Simulation summary

r2SCAN run on LiSbN2 (I-42d) finished: volume = 13 Å³ per atom